Computed values

Within HSE, tetragonal strontium titanium trioxide (SrTiO3) (space group P4mm) is found to have a theoretical E_g of 3.3 eV. In experiments on SrTiO3 (perovskite), the band gap is 3.2 eV (approximate value).
hexagonal tungsten(IV) oxide (WO2) (space group P63/mmc) was studied in r2SCAN+rVV10, where its Hill shear modulus equals 68.85 GPa, its isotropic Young's modulus in the Voigt–Reuss–Hill (VRH) scheme equals 173.5 GPa, its C11 equals 573.2 GPa, its C12 equals 193.9 GPa and its C13 equals 13.65 GPa.